Simulation summary

Nb2ScBa3O9 (space group No. 164), La_Ba (site 2 of 2), 1 in every 6 substituted by r2SCAN meta-GGA → density of states within about 0.4 eV of the Fermi energy 0.253 states/eV per atom
Ti3Se4 (space group P63/m) by WC → density of states within about 0.4 eV of the Fermi energy 0.625 states/eV per atom
SnRuMg2 (space group No. 194), Sn_Mg (q = 0), calculated in a cell of 32 atoms by OFR2 (remark: doubtful: the average over energy may be far from the value at the Fermi level itself, and can even change the other way) → density of states within about 0.4 eV of the Fermi energy 0.568 states/eV per atom
Sc8As3PTe3 (space group No. 166), As_Te (q = 0), calculated in a cell of 30 atoms by r2SCAN meta-GGA → density of states within about 0.4 eV of the Fermi energy 0.525 states/eV per atom
PuNTe (space group P4/nmm), neutral N vacancy, 24-atom cell by rVV10 → density of states within about 0.4 eV of the Fermi energy 1.530 states/eV per atom, spin polarisation near the Fermi level 69.15 %, total magnetic moment per cell 30.6 μB, largest single-site spin moment (m_max) 3.672 μB
silicon monotelluride (SiTe) (space group No. 166), Al_Si, 1 in every 14 substituted by optB86b-vdW → density of states within about 0.4 eV of the Fermi energy 0.116 states/eV per atom
Rh2RuTa (space group No. 123), Ru_Ta (q = 0), calculated in a cell of 32 atoms by r²SCAN+SOC → density of states within about 0.4 eV of the Fermi energy 0.749 states/eV per atom
tetragonal NbSrO3, V_Nb (q = 0), calculated in a cell of 30 atoms by HSE06 hybrid DFT → density of states within about 0.4 eV of the Fermi energy 0.054 states/eV per atom
AlGa3Cu4Sc2 (space group No. 115), Ge_Al, 1 in every 4 substituted by HSE06 hybrid DFT → density of states within about 0.4 eV of the Fermi energy 0.394 states/eV per atom
Au3InSbBi (space group No. 11) by rev-vdW-DF2 → density of states within about 0.4 eV of the Fermi energy 0.422 states/eV per atom
MoNb2TaC2 (space group No. 156), Si_C (next to 6 Nb), 1 in every 8 substituted by HSE06 hybrid DFT → density of states within about 0.4 eV of the Fermi energy 0.305 states/eV per atom
RhPdAgIn (space group F-43m) by GGA-PBEsol → density of states within about 0.4 eV of the Fermi energy 0.345 states/eV per atom